* (110)-oriented cubic BN surface [F-43m, cubic], film 5.1 angstroms in thickness: PBE specific surface energy 2.67 J m-2